Simulation summary

[r2SCAN+rVV10] Tl3Hg2USe6 [C2/m, no. 12]: mean Tl Bader volume = 30.1 Å³, mean Hg Bader volume = 24.7 Å³, mean U Bader volume = 20.0 Å³, mean Se Bader volume = 30.6 Å³
[r2SCAN meta-GGA] HfZrMoPt [P4mm, no. 99]: mean Hf Bader volume = 14.0 Å³, mean Zr Bader volume = 13.9 Å³, mean Mo Bader volume = 21.1 Å³, mean Pt Bader volume = 23.9 Å³
[r2SCAN meta-GGA] cubic TiC: mean Ti Bader volume = 7.8 Å³, mean C Bader volume = 12.5 Å³
[r2SCAN meta-GGA] Gd3AgO6 [P-1, no. 2]: mean Ag Bader volume = 15.7 Å³, mean Gd Bader volume = 14.4 Å³, mean O Bader volume = 13.6 Å³
[r2SCAN meta-GGA] ScZr2Ir3 [P-3m1, no. 164]: mean Sc Bader volume = 9.8 Å³, mean Zr Bader volume = 12.5 Å³, mean Ir Bader volume = 23.5 Å³
[r2SCAN meta-GGA] Li4Ba2GeSi [Pmm2, no. 25]: mean Li Bader volume = 4.2 Å³, mean Ba Bader volume = 33.6 Å³, mean Ge Bader volume = 57.6 Å³, mean Si Bader volume = 57.7 Å³
[r2SCAN+rVV10] Fr2EuCl4 [I4/mmm]: mean Fr Bader volume = 45.3 Å³, mean Eu Bader volume = 19.3 Å³, mean Cl Bader volume = 36.5 Å³
[r2SCAN+rVV10] NaLaSeS [R3m, no. 160]: mean Na Bader volume = 9.8 Å³, mean La Bader volume = 21.5 Å³, mean Se Bader volume = 39.3 Å³, mean S Bader volume = 35.6 Å³
[r2SCAN+rVV10] Ba3Ge2Te6 [I4/mmm, no. 139]: mean Ba Bader volume = 30.2 Å³, mean Ge Bader volume = 20.0 Å³, mean Te Bader volume = 45.8 Å³
[r2SCAN meta-GGA] CoGeS [P21/c, no. 14]: mean Co Bader volume = 10.8 Å³, mean Ge Bader volume = 15.2 Å³, mean S Bader volume = 16.9 Å³
[r2SCAN meta-GGA] Mg6Pt2In [Immm, no. 71]: mean Mg Bader volume = 8.2 Å³, mean Pt Bader volume = 43.4 Å³, mean In Bader volume = 47.3 Å³
[r2SCAN+rVV10] Cs2Li2PaS4 [C2/m, no. 12]: mean Cs Bader volume = 36.4 Å³, mean Li Bader volume = 3.5 Å³, mean Pa Bader volume = 20.4 Å³, mean S Bader volume = 34.1 Å³
[r2SCAN+U+rVV10] Fe2VCl8 [C2/m, no. 12]: mean Fe Bader volume = 11.2 Å³, mean V Bader volume = 10.5 Å³, mean Cl Bader volume = 30.0 Å³
[r2SCAN meta-GGA] Hf4Au2CN [P-3m1, no. 164]: mean Hf Bader volume = 13.0 Å³, mean Au Bader volume = 25.4 Å³, mean C Bader volume = 13.9 Å³, mean N Bader volume = 12.2 Å³
[r2SCAN meta-GGA] BaHfS3 [Pnma]: mean Ba Bader volume = 25.2 Å³, mean Hf Bader volume = 12.4 Å³, mean S Bader volume = 28.2 Å³
[r2SCAN meta-GGA] NiPt3 [Pmmm, no. 47]: mean Ni Bader volume = 10.1 Å³, mean Pt Bader volume = 15.7 Å³
[r2SCAN meta-GGA] Zr3Pt2 [P4/mbm, no. 127]: mean Zr Bader volume = 15.9 Å³, mean Pt Bader volume = 26.0 Å³
[r2SCAN meta-GGA] Tm15S22 [C2/m, no. 12]: mean Tm Bader volume = 14.4 Å³, mean S Bader volume = 27.5 Å³
[r2SCAN meta-GGA] CsMgAlH6 [Imma, no. 74]: mean Cs Bader volume = 34.5 Å³, mean Mg Bader volume = 5.9 Å³, mean Al Bader volume = 4.6 Å³, mean H Bader volume = 11.5 Å³
[r2SCAN meta-GGA] Ca2FeZnN [P4/mmm, no. 123]: mean Ca Bader volume = 13.7 Å³, mean Fe Bader volume = 19.3 Å³, mean Zn Bader volume = 31.0 Å³, mean N Bader volume = 14.7 Å³
[r2SCAN meta-GGA] Rb3TlZn2F8 [P-3m1, no. 164]: mean Rb Bader volume = 28.2 Å³, mean Tl Bader volume = 26.2 Å³, mean Zn Bader volume = 11.7 Å³, mean F Bader volume = 18.4 Å³
[r2SCAN meta-GGA] Sc8C3N [R-3m, no. 166]: mean Sc Bader volume = 13.5 Å³, mean C Bader volume = 18.6 Å³, mean N Bader volume = 15.7 Å³
[r2SCAN+rVV10] YAlSe3 [Pm, no. 6]: mean Y Bader volume = 15.8 Å³, mean Al Bader volume = 6.2 Å³, mean Se Bader volume = 38.5 Å³
[r2SCAN meta-GGA] Ti4ZnBi [Cmmm, no. 65]: mean Ti Bader volume = 14.7 Å³, mean Zn Bader volume = 20.0 Å³, mean Bi Bader volume = 28.3 Å³
[r2SCAN meta-GGA] Ba2PdCuSn4 [Amm2, no. 38]: mean Ba Bader volume = 27.7 Å³, mean Pd Bader volume = 24.4 Å³, mean Cu Bader volume = 18.9 Å³, mean Sn Bader volume = 30.8 Å³
[r2SCAN+rVV10] C9H4N2O4Pb [P21/c, no. 14]: mean Pb Bader volume = 21.9 Å³, mean C Bader volume = 8.1 Å³, mean O Bader volume = 15.4 Å³, mean N Bader volume = 13.7 Å³, mean H Bader volume = 4.9 Å³
[r2SCAN meta-GGA] YZrPSe [R3m, no. 160]: mean Y Bader volume = 16.2 Å³, mean Zr Bader volume = 14.4 Å³, mean P Bader volume = 26.1 Å³, mean Se Bader volume = 29.2 Å³
[r2SCAN meta-GGA] BaRhGa2 [Pmmn, no. 59]: mean Ba Bader volume = 29.6 Å³, mean Rh Bader volume = 25.8 Å³, mean Ga Bader volume = 19.6 Å³
[r2SCAN meta-GGA] LaNiC [P42/mmc, no. 131]: mean La Bader volume = 20.9 Å³, mean Ni Bader volume = 17.5 Å³, mean C Bader volume = 13.5 Å³
[r2SCAN meta-GGA] Ca3(BH4)3(BO3) [Cmc21]: mean Ca Bader volume = 12.6 Å³, mean H Bader volume = 9.3 Å³, mean B Bader volume = 3.1 Å³, mean O Bader volume = 15.4 Å³
[r2SCAN meta-GGA] MgHfRhZn [F-43m, no. 216]: mean Mg Bader volume = 5.5 Å³, mean Hf Bader volume = 14.7 Å³, mean Rh Bader volume = 26.7 Å³, mean Zn Bader volume = 19.2 Å³
[r2SCAN meta-GGA] Eu5Ta4O15 [P-3m1]: mean Eu Bader volume = 17.4 Å³, mean Ta Bader volume = 9.0 Å³, mean O Bader volume = 12.8 Å³